Calculated properties

crystal & space group & case & functional & result \\
\hline
NaNi3TlS2 & R-3m & - & r²SCAN+rVV10 & density 6.33 g/cm3; atomization energy per atom 3.92 eV per atom; total density of states (TDOS) at EF 0.339 per eV per atom \\
lithium nickel dioxide (LiNiO2) & P2_1/c & start: r²SCAN & spin-polarised G0W0@r²SCAN & lowest empty d level relative to the conduction band minimum (G0W0 on top of r²SCAN) 0.00 eV \\
HgCdSe2 & P3_221 & - & r²SCAN+rVV10 & density 7.64 g/cm3; formation energy ΔEcp relative to the most competing phases 26 meV atom⁻¹; atomization energy per atom 2.33 eV per atom \\
Tl2Pd3Se4 & Fmmm & - & r2SCAN & density 7.80 g/cm3; formation energy ΔEcp relative to the most competing phases 6 meV atom⁻¹; atomization energy per atom 3.39 eV per atom \\